Computed values

Crystal	Case	Theory	⟨d(C–O)⟩ over 3 O neighbors of the defect C [Å]	net spin magnetic moment [μ_B]
sapphire (Al$_2$O$_3$)	C$_\text{Al}$-Ga$_\text{Al}$ pair, C1 geometry, q = +2	r2SCAN meta-GGA	1.297	1